Simulation summary

| Compound | Symmetry | Theory | Remark | Electronic density of states near the Fermi level (within about 0.2 eV) [states/eV per atom] |
|---|---|---|---|---|
| Mo2GeSi3 | Amm2 | GGA-PBE | doubtful | 0.104 |